Simulation summary

Ca12O32RhV7 [P1, triclinic] was studied in r²SCAN, where its density equals 3.64 g/cm³, its energy above competing phases equals 23 meV/atom and its cohesive energy equals 5.89 eV/atom.
Within r²SCAN+U, a CaO7V5(1 0 -1) slab [P21, monoclinic] (remark: with the H2O split) is found to have an adsorption energy of H2O on a metal or metalloid ion of -2.62 eV.
A Ne interstitial in ordered Hf0.5Zr2.5N2 [C2/m, monoclinic] was studied in r²SCAN, where its binding energy of one added Ne atom equals -4.84 eV, its volume that one added Ne atom takes up equals 9.6 Å³ and its change of the cell's net moment with one Ne atom added equals 0.00 μB.
Within r²SCAN, LaMg11Ni [C2/m, monoclinic] is found to have a mean energy of a set of vacancies of 1.00 eV.
AgGe3Te4 [Pm] was studied in r²SCAN, where its shear modulus equals 14 GPa and its Young's modulus equals 38 GPa.
Ba8Nb4O24Ti3 [P3m1, trigonal] was studied in HSE06, where its calculated least direct gap equals 3.56 eV.
Within r²SCAN, the (131) surface of K3BiCd2O6 [C2/m] is found to have an adsorption energy of NH3 on a metal or metalloid ion of -0.53 eV.
Within QSGW, ordered Mg0.2Zn0.8S [P3m1, trigonal] is found to have a calculated band gap of 4.5 eV.
Within the study of a defect (r²SCAN+rVV10, against HSE06's band edges), a Cu self-interstitial in AgCu3In4Te8 [P1, triclinic] is found to have a defect's formation energy in mid-gap, under the growth that favours it of 1.09 eV and an interstitial's formation energy in mid-gap, from its element of 1.06 eV.
Within r²SCAN+rVV10, against HSE06's band edges, a Ni interstitial in ordered CdSnSb0.5As1.5 [C2, monoclinic] is found to have a defect's donor level, below the conduction-band bottom of 0.12 eV and a defect's deepest level, from the nearer band edge of 0.06 eV.
Within r²SCAN, an Ag5Pd3(10-11) slab [R-3m, rhombohedral] is found to have a surface energy of 1.1 J/m².
Within r²SCAN, the neutral Mg vacancy in Ag2LiMg2 [Cmcm, orthorhombic] (Mg-rich) is found to have a defect formation energy of 0.8 eV.